At the r2SCAN+SOC level, the (100) surface of TiIn (Pmma) (9.7 Å film) shows a surface formation energy of 1.17 J/m^2.

At the HSE level, the (11-20) facet of Rb5AgAs2 (R-3m) (8.9 Å film) shows a surface formation energy of 0.32 J/m^2.

At the WC level, the (010) facet of CoPdAu2Sn4 (C2/m) (8.3 Å film) (remark: doubtful: it includes the strain energy of another functional's geometry) shows a surface formation energy of 1.17 J/m^2.

At the SevenNet-l3i5+D3(BJ) (machine-learned potential) level, the (001) facet of AgGaOS (P21/c) (11.6 Å film) shows a surface formation energy of 0.65 J/m^2.

According to r²SCAN, the (100) facet of BaGa2Ge2 (I4/mmm) (8.9 Å film) has a surface formation energy of 0.51 J/m^2.

According to HSE, the (10-10) facet of Nb2Ru (P-3m1) (7.8 Å film) (remark: doubtful: it includes the strain energy of another functional's geometry) has a surface formation energy of 2.92 J/m^2.

According to r2SCAN+SOC, the (11-20) facet of LiYPo2 (R-3m) (13.1 Å film) (remark: doubtful: it includes the strain energy of another functional's geometry) has a surface formation energy of 0.52 J/m^2.

At the HSE level, the (110) surface of Fe4Pd4Ni (I4/mmm) (11.4 Å film) (remark: doubtful: it includes the strain energy of another functional's geometry) shows a surface formation energy of 1.41 J/m^2.

According to GGA-PBEsol, the (110) facet of TaCoAl2 (P4/mmm) (8.0 Å film) has a surface formation energy of 2.35 J/m^2.

According to HSE, the (100) facet of Pt7SnSb2 (I4/mmm) (4.0 Å film) (remark: doubtful: it includes the strain energy of another functional's geometry) has a surface formation energy of 1.35 J/m^2.

According to HSE, the (001) surface of MgFeF4 (C2/c) (7.1 Å film) has a surface formation energy of 0.50 J/m^2.

At the PET-OMat-S (machine-learned potential) level, the (100) surface of WRuNi2 (I-4m2) (3.7 Å film) shows a surface formation energy of 2.65 J/m^2.

According to HSE, the (110) facet of Ir4Zn5 (I4/mmm) (5.6 Å film) (remark: doubtful: it includes the strain energy of another functional's geometry) has a surface formation energy of 2.43 J/m^2.

At the MS-PBEl level, the (0001) surface of Pd3In (P63/mmc) (15.9 Å film) (remark: doubtful: it includes the strain energy of another functional's geometry) shows a surface formation energy of 1.25 J/m^2.

At the DFT-LDA level, the (100) facet of ordered GaP0.2As0.8 (Imm2) (7.9 Å film) (remark: doubtful: it includes the strain energy of another functional's geometry) shows a surface formation energy of 0.83 J/m^2.

At the PET-OMat-S (machine-learned potential) level, the (110) surface of IrNi5Zn4 (P4/mmm) (3.7 Å film) shows a surface formation energy of 1.71 J/m^2.

According to DFT-LDA, the (001) surface of RbAuSeS2 (C2/c) (13.7 Å film) (remark: doubtful: it includes the strain energy of another functional's geometry) has a surface formation energy of 0.28 J/m^2.

According to r²SCAN, the (0001) facet of ilmenite-type ZnSnO3 (9.4 Å film) has a surface formation energy of 0.57 J/m^2.

At the GGA-PBEsol level, the (100) facet of YRhBi2 (P4/nmm) (6.8 Å film) shows a surface formation energy of 0.85 J/m^2.

At the r²SCAN level, the (100) facet of LaSc2Al2 (P4/mbm) (17.0 Å film) shows a surface formation energy of 1.40 J/m^2.

At the r2SCAN+SOC level, the (110) facet of VWMoRu (F-43m) (8.7 Å film) shows a surface formation energy of 2.93 J/m^2.

At the r²SCAN level, the (110) facet of TiTcCoSn (F-43m) (4.3 Å film) (remark: doubtful) shows a surface formation energy of 1.87 J/m^2.

At the r²SCAN level, the (100) facet of CoPS (Pca21) (10.7 Å film) shows a surface formation energy of 1.35 J/m^2.

According to HSEsol, the (010) facet of PbSn5Te6 (C2/m) (20.1 Å film) (remark: doubtful: it includes the strain energy of another functional's geometry) has a surface formation energy of 0.36 J/m^2.